First-principles data

With r2SCAN+U, we obtain for FeNbO3F [P21/m] an electron effective mass along b of 1.1 mₑ.